First-principles data

Q: What does optB88-vdW//rev-vdW-DF2 give for the reaction Ru(Me-amd)2(CO)2* → Ru(CH3NC(CH2)NCH3)(Me-amd)(CO)2* + H* on Ru(10-11) (Me-amd: N,N'-dimethylacetamidinate) (remark: this method puts whole depositions too far uphill)?
A: The ΔrE for separately adsorbed species is -0.32 eV.